Computed values

Within r2SCAN+rVV10, Rb2MnU2S6 in C2/m, no. 12 is found to have an occupied U 5f band centre relative to EF of -1.21 eV, a per-atom electron population of the occupied S(3p) states of 4.7 and an occupied S 3p band centre relative to EF of -3.31 eV.
BaCr2O7 in C2/c, no. 15 was studied in r2SCAN, where its mean atoms-in-molecules (AIM) basin volume for Ba equals 24.1 Å^3, its mean atoms-in-molecules (AIM) basin volume for Cr equals 7.3 Å^3 and its mean atoms-in-molecules (AIM) basin volume for O equals 17.3 Å^3.
Within r2SCAN, Zr2NiRhCu2In2 in P-4m2, no. 115 is found to have a mean imaginary dielectric constant ε₂ due to interband transitions at wavelengths of 800 to 2500 nm of 28.
C8H10K2N2Zn in C2/c, no. 15 was studied in r2SCAN+rVV10, where its per-atom electron population of the occupied K(3p) states equals 6.0, its VBM-referenced center of mass of the occupied K 3p partial DOS equals -11.37 eV, its per-atom electron population of the occupied Zn(3d) states equals 9.9, its VBM-referenced center of mass of the occupied Zn 3d partial DOS equals -4.56 eV, its per-atom electron population of the occupied C(2p) states equals 3.1 and its VBM-referenced center of mass of the occupied C 2p partial DOS equals -1.92 eV.